SrNiCu2Ga4 (#166), (10-10)-oriented surface, film thickness 4.7 Å; GGA-PBEsol; γ_surf: 1.02 J/m2
Ti2Mo5 (#166), (0001)-oriented surface, film thickness 12.7 Å; r2SCAN meta-GGA; work function φ: 3.94 eV
Ba4Sn3Ge9 (#8); r²SCAN+SOC (remark: doubtful: it includes the strain energy of another functional's geometry); E_f: -0.36 eV/atom
TiCl2I (Cmcm); DFT-LDA (remark: doubtful: the cell's symmetry or starting geometry may have kept it from a lower structure); electronic density of states near the Fermi level (within about 0.4 eV): 1.188 states/eV per atom; spin polarisation in the vicinity of the Fermi level: 11.86 %; maximum site-projected spin moment: 0.119 μ_B